Computed values

Compound  Case  Method  Remark  Result
reaction Ru(cod)(CO)3* + O* → Ru(cyclo[CCH2CH2CHCHCH2CH2CH])(CO)3* + OH* on Ru(0001) precovered with 7.5 O per nm²  1.59 nm² cell, cod: 1,5-cyclooctadiene  harmonic transition-state theory on optB88-vdW//rev-vdW-DF2  the same calculation in rev-vdW-DF2 missed its lab check on clean surfaces' barriers; a ligand is bound by another atom than usual; may be too fast, as any rise to the separated fragments isn't counted  log10 k_fwd (s⁻¹ per site, unit coverages) at 200 °C -4.6; log10 k_fwd (s⁻¹ per site, unit coverages) at 300 °C -1.5; log10 k_fwd (s⁻¹ per site, unit coverages) at 400 °C 0.8
reaction CH3OH* → CH2OH* + H* on Ir(211) precovered with 1.6 hfac per nm²  1.82 nm² cell, hfac: hexafluoroacetylacetonate  harmonic transition-state theory on optB88-vdW//rev-vdW-DF2  the same calculation in rev-vdW-DF2 missed its lab check on clean surfaces' barriers  log₁₀ of the forward rate constant k_f (s⁻¹) at 200 °C 6.4; log₁₀ of the forward rate constant k_f (s⁻¹) at 300 °C 7.5; log₁₀ of the forward rate constant k_f (s⁻¹) at 400 °C 8.3; log10 of the backward rate constant in site⁻¹ s⁻¹ at 300 °C and unit coverages 3.3